Calculated properties

[PBE0-D3(BJ)/SMD//B3LYP-D4] H3PO4-assisted Si(NHSiH3)(NH2)2-NH2 + H2O reaction (aqueous Si–N cleavage, silicon nitride cluster model), microsolvated by 3 extra waters, 1 mol/L etchant, associative route (remark: this method missed its lab check): ΔG of the reactant complex vs. separated reactants (25 °C) = -23.4 kJ/mol, G_rel of the 1st TS (forming Si–O bond, 25 °C, zero at separated reactants) = 6.5 kJ/mol, relative free energy ΔG of the adduct IM1 at 25 °C (separated reactants taken as zero) = -23.4 kJ/mol, Gibbs energy ΔG of the 2nd intermediate (addition complex) relative to the infinitely separated reactants at 25 °C = -66.9 kJ/mol, TS3 free energy vs. free reactants (Si-N bond rupture, 25 °C) = -37.8 kJ/mol, relative Gibbs energy of the post-reaction complex (25 °C, separated reactants as zero) = -81.0 kJ/mol
[ωB97M-V/SMD//B3LYP-D4] the aqueous cleavage of the Si-C bond of Si(OH)3-CH2SiH3 (a cluster model of SiC or SiCO) by HF2⁻, no further explicit waters, etchant at 1 mol/L, associative path (remark: this method missed its lab check; with so few waters the separated reactants lie too high, so the etchant seems too reactive): ΔG of the reactant complex vs. separated reactants (25 °C) = -3.0 kJ/mol, G_rel of the 1st TS (forming Si–F bond, 25 °C, zero at separated reactants) = 37.4 kJ/mol, ΔG(INT) vs. separated reactants (adduct, 25 °C) = 21.5 kJ/mol, Gibbs free energy of TS2 (Si–C bond cleavage with H transfer) relative to the separated reactants at 25 °C = 118.5 kJ/mol, relative Gibbs energy of the post-reaction complex (25 °C, separated reactants as zero) = -106.8 kJ/mol
[ωB97M-V/SMD//B3LYP-D4] aqueous Si-Si cleavage reaction between H3PO4 and the SiH2(SiH3)-SiH3 cluster model of silicon, direct reaction in 1 M etchant without forming an adduct, 3 extra explicit solvent waters (remark: this method missed its lab check): ΔG of the reactant complex vs. separated reactants (25 °C) = 29.8 kJ/mol, relative free energy of the TS (Si-O formation, Si-Si cleavage and 2 H transfers, separated reactants = 0, 25 °C) = 133.5 kJ/mol, relative Gibbs energy of the post-reaction complex (25 °C, separated reactants as zero) = -43.2 kJ/mol
[DLPNO-CCSD(T)/CBS//B3LYP-D4 plus ωB97M-V/SMD solvation] the aqueous cleavage of the Si-O bond of Si(NH2)3-OSiH3 (a cluster model of silicon oxynitride) by F⁻, 3 further explicit waters, etchant at 1 mol/L, associative path (remark: this method missed its lab check): ΔG of the reactant complex vs. separated reactants (25 °C) = 39.7 kJ/mol, G_rel of the 1st TS (forming Si–F bond, 25 °C, zero at separated reactants) = 58.7 kJ/mol, ΔG(INT) vs. separated reactants (adduct, 25 °C) = 31.6 kJ/mol, free energy of the second transition state (Si–O bond breaking) relative to the isolated reactants at 25 °C = 73.6 kJ/mol, relative Gibbs energy of the post-reaction complex (25 °C, separated reactants as zero) = 11.1 kJ/mol
[r2SCAN-D4/SMD//B3LYP-D4] the aqueous cleavage of the Si-N bond of Si(NH2)3-NH2 (a cluster model of silicon nitride) by water (helped by NH4⁺), 3 further explicit waters, etchant at 1 mol/L, associative path (remark: this method missed its lab check): ΔG of the reactant complex vs. separated reactants (25 °C) = -2.4 kJ/mol, Gibbs free energy of the first transition state (Si-O bond formation and H transfer) relative to the separated reactants at 25 °C = 33.8 kJ/mol, ΔG(INT) vs. separated reactants (adduct, 25 °C) = -19.5 kJ/mol, free energy of the second transition state (Si–N bond breaking) relative to the isolated reactants at 25 °C = -11.2 kJ/mol, relative Gibbs energy of the post-reaction complex (25 °C, separated reactants as zero) = -106.2 kJ/mol
[LC-ωPBE-D3(BJ)/SMD//B3LYP-D4] aqueous cleavage of the Si-Si bond of SiH-Si across the dimer of a nine-atom cage cut from Si(100) and capped with H (a cluster model of silicon) by HF, direct reaction in 1 M etchant without forming an adduct, 3 extra explicit solvent waters (remark: this method missed its lab check): ΔG of the reactant complex vs. separated reactants (25 °C) = 25.6 kJ/mol, relative Gibbs energy ΔG of the intermediate (bond cleaved, incoming group bound to the central atom, 25 °C, separated reactants as zero) = 105.9 kJ/mol, relative Gibbs energy of the post-reaction complex (25 °C, separated reactants as zero) = -31.9 kJ/mol
[ωB97M-V/SMD//B3LYP-D4] the aqueous cleavage of the Si-O bond of Si(OH)3-OSiH3 (a cluster model of SiO2) by water (helped by HF), 3 further explicit waters, etchant at 1 mol/L, associative path (remark: this method missed its lab check): ΔG of the reactant complex vs. separated reactants (25 °C) = 25.6 kJ/mol, G_rel of the 1st TS (forming Si–O bond, 25 °C, zero at separated reactants) = 61.5 kJ/mol, relative free energy ΔG of the adduct IM1 at 25 °C (separated reactants taken as zero) = 59.2 kJ/mol, Gibbs energy ΔG of the 2nd intermediate (addition complex) relative to the infinitely separated reactants at 25 °C = 86.9 kJ/mol, Gibbs energy ΔG at 25 °C of the third intermediate (an adduct) referenced to infinitely separated reactants = 79.7 kJ/mol, relative Gibbs energy of the post-reaction complex (25 °C, separated reactants as zero) = 36.3 kJ/mol
[r2SCAN-D4/SMD//B3LYP-D4] aqueous cleavage of the Ge-N bond of Ge(OH)3-NHGeH3 (a cluster model of germanium oxynitride) by HF2⁻, microsolvated by 3 extra waters, 1 mol/L etchant, associative route (remark: this method missed its lab check): ΔG of the reactant complex vs. separated reactants (25 °C) = 1.4 kJ/mol, G_rel of the 1st TS (forming Ge–F bond, 25 °C, zero at separated reactants) = 12.7 kJ/mol, relative free energy ΔG of the adduct IM1 at 25 °C (separated reactants taken as zero) = -30.9 kJ/mol, Gibbs free energy of TS2 (Ge–F bond formation) relative to the separated reactants at 25 °C = -6.7 kJ/mol, Gibbs energy ΔG of the 2nd intermediate (addition complex) relative to the infinitely separated reactants at 25 °C = -33.2 kJ/mol, TS3 free energy vs. free reactants (Ge-N bond rupture, 25 °C) = 0.9 kJ/mol